trigonal Co7MnNi2 (space group P3m1, #156)
functional: GGA-PBEsol
remark: doubtful
E_f: 0.0 eV atom⁻¹

CuGaSTe (space group Cc)
functional: HSE
calculated energy gap: 1.6 eV